First-principles data

LaAuAl3 in I4mm, In substituting for Al (4-fold site), 1 in 15
functional: SevenNet-0 (machine-learned potential)
substitution energy: 0.37 eV

Mg2ZnO3 in P21/m, neutral V_O (next to 5 Mg and 1 Zn), 24 atoms per supercell
functional: r2SCAN
mean outward shift of the defect site's first shell of neighbours: -0.020 Å
largest shift of a host atom: 0.512 Å